Compound; Symmetry; Theory; Average Bader charge of Tl [e]; Average Bader charge of U [e]; Average Bader charge of Se [e]
Tl2U2Se5; Cmce; r2SCAN+rVV10; 0.58; 1.92; -1.00